Simulation summary

According to r²SCAN, Ta3MnRh4 intermetallic (I4/mmm) (remark: without LO-TO splitting) has an ω_max(Γ) of 232 cm^-1.